Calculations on subsurface S interstitial at the Si-terminated Mo3Si(110) surface (1.5 sulfur atoms per nm², in the most stable of the sites lying up to 2.15 Å under the surface) with rev-vdW-DF2 (remark: a host atom moved far off its site; metastable, as a structure with a displaced host atom lies lower) yield a S vibrational frequency (lowest of three modes, frozen lattice) of 165 cm-1, a middle of the three vibrational frequencies of S (host atoms fixed) of 287 cm-1 and a highest of the three S normal-mode frequencies in a rigid host of 462 cm-1.